mBJ predicts that Y2ScGaO6 (R-3, no. 148) has a calculated minimum vertical band gap of 5.978 eV.